{"formula": "Li2La2Ti3O10 (lithium lanthanum titanium oxide)", "sg": "I4/mmm", "case": "-1% biaxial strain in the (110) plane", "xc": "PET-OMat-S (machine-learned potential)", "strain energy per atom [meV/atom]": 1.670, "average in-plane stress (tensile positive) [GPa]": -2.257}
{"formula": "rock-salt LiCl", "sg": "Fm-3m", "case": "+0.8% biaxial strain in the (110) plane", "xc": "GGA-PBE", "strain energy per atom [meV/atom]": 0.467, "average in-plane stress (tensile positive) [GPa]": 0.544}
{"formula": "thallium monoselenide (TlSe)", "sg": "P6_3/mmc", "case": "+1% biaxial strain in the (0001) plane", "xc": "GGA-PBE", "remark": "doubtful", "strain energy per atom [meV/atom]": 1.342}
{"formula": "Pb2SnNb3O9 (lead tin niobium oxide)", "sg": "P4/mmm", "case": "+1.5% shear strain between [001] and [100]", "xc": "PET-MAD-S 1.6 (machine-learned potential)", "strain energy per atom [meV/atom]": 0.478, "stress in shear [GPa]": 0.732}
{"formula": "wurtzite zinc monoselenide", "case": "+2.4% biaxial strain in the (10-10) plane, other dimensions held", "xc": "PBEsol+D3", "strain energy per atom [meV/atom]": 12.49, "average in-plane stress (tensile positive) [GPa]": 3.411}
{"formula": "Pb2MgS2Se", "sg": "P-3m1", "case": "+2% biaxial strain in the (0001) plane", "xc": "GGA-PBEsol", "strain energy per atom [meV/atom]": 4.902, "average in-plane stress (tensile positive) [GPa]": 1.704}
{"formula": "HfSn3S7Se", "sg": "Pm", "case": "-1% uniaxial strain along [100]", "xc": "SevenNet-0+D3(BJ) (machine-learned potential)", "strain energy per atom [meV/atom]": 0.600, "uniaxial normal stress (compression negative) [GPa]": -0.858}
{"formula": "BaCu2S2 (barium copper sulfide)", "sg": "I4/mmm", "case": "+2% uniaxial strain along [100], other dimensions held", "xc": "PET-MAD-S 1.6 (machine-learned potential)", "strain energy per atom [meV/atom]": 3.347, "uniaxial normal stress (compression negative) [GPa]": 2.723}
{"formula": "ZrSnS4 (zirconium tin sulfide)", "sg": "P3m1", "case": "+1.5% shear strain between [1-100] and [0001]", "xc": "PET-OMat-S+D3(BJ) (machine-learned potential)", "strain energy per atom [meV/atom]": 0.116, "stress in shear [GPa]": 0.117}
{"formula": "ilmenite-type zinc tin trioxide", "sg": "R-3", "case": "+0.5% biaxial strain in the (0001) plane", "xc": "PET-OMat-S (machine-learned potential)", "strain energy per atom [meV/atom]": 0.542, "average in-plane stress (tensile positive) [GPa]": 1.524}
{"formula": "TaNbAsP", "sg": "Cm", "case": "-2.25% biaxial strain in the (010) plane, other dimensions held", "xc": "SevenNet-l3i5 (machine-learned potential)", "strain energy per atom [meV/atom]": 22.39, "average in-plane stress (tensile positive) [GPa]": -9.728}
{"formula": "ScGaO3 (scandium gallium oxide)", "sg": "C2/m", "case": "+2.4% biaxial strain in the (010) plane, other dimensions held", "xc": "PET-OMat-S (machine-learned potential)", "strain energy per atom [meV/atom]": 13.72, "average in-plane stress (tensile positive) [GPa]": 7.208}
{"formula": "TiSi3O8", "sg": "R3m", "case": "-4.5% uniaxial strain along [1-100], other dimensions held", "xc": "rigid-ion Morse (force field)", "strain energy per atom [meV/atom]": 0.547, "uniaxial normal stress (compression negative) [GPa]": -2.211}
{"formula": "TiAsCl", "sg": "P3m1", "case": "+3% biaxial strain in the (0001) plane", "xc": "DFT-LDA", "strain energy per atom [meV/atom]": 13.28, "average in-plane stress (tensile positive) [GPa]": 3.643}
{"formula": "MnTe", "sg": "P63/mmc", "case": "+1.2% biaxial strain in the (0001) plane", "xc": "SevenNet-0 (machine-learned potential)", "strain energy per atom [meV/atom]": 1.451, "average in-plane stress (tensile positive) [GPa]": 0.815}
{"formula": "GaAlO3 (gallium aluminum oxide)", "sg": "Cm", "case": "+3% uniaxial strain along [100]", "xc": "SevenNet-l3i5 (machine-learned potential)", "strain energy per atom [meV/atom]": 4.487, "uniaxial normal stress (compression negative) [GPa]": 4.674}
{"formula": "YSc2In2N5", "sg": "R-3m", "case": "-1.5% biaxial strain in the (0001) plane, other dimensions held", "xc": "GGA-PBE", "strain energy per atom [meV/atom]": 8.484, "average in-plane stress (tensile positive) [GPa]": -7.143}
{"formula": "ReO3-type tungstia", "case": "+0.8% uniaxial strain along [001]", "xc": "WC", "strain energy per atom [meV/atom]": 1.810, "uniaxial normal stress (compression negative) [GPa]": 5.106}
{"formula": "Mg3Zn5O8", "sg": "Cm", "case": "-2.25% biaxial strain in the (100) plane, other dimensions held", "xc": "rigid-ion Morse (force field)", "strain energy per atom [meV/atom]": 12.94, "average in-plane stress (tensile positive) [GPa]": -8.231}
{"formula": "PbSnSSe", "sg": "Pmm2", "case": "-2.25% biaxial strain in the (001) plane, other dimensions held", "xc": "PET-OMat-S (machine-learned potential)", "strain energy per atom [meV/atom]": 9.439, "average in-plane stress (tensile positive) [GPa]": -2.506}
{"formula": "LiAgTa2O6 (lithium silver tantalum oxide)", "sg": "R3", "case": "-3% biaxial strain in the (0001) plane, other dimensions held", "xc": "GGA-PBE", "strain energy per atom [meV/atom]": 21.06, "average in-plane stress (tensile positive) [GPa]": -9.717}
{"formula": "TaWO4 (tantalum tungsten oxide)", "sg": "P-42_1m", "case": "+1.5% uniaxial strain along [100]", "xc": "PET-OMat-S (machine-learned potential)", "strain energy per atom [meV/atom]": 1.073, "uniaxial normal stress (compression negative) [GPa]": 1.863}
{"formula": "Au2BiScO4 (gold bismuth scandium oxide)", "sg": "P-3m1", "case": "-0.75% biaxial strain in the (0001) plane", "xc": "GGA-PBEsol", "strain energy per atom [meV/atom]": 0.733, "average in-plane stress (tensile positive) [GPa]": -0.886}
{"formula": "SnPt2S6 (tin platinum sulfide)", "sg": "P-3m1", "case": "+1% biaxial strain in the (0001) plane", "xc": "PET-OMat-S+D3(BJ) (machine-learned potential)", "strain energy per atom [meV/atom]": 2.260, "average in-plane stress (tensile positive) [GPa]": 1.879}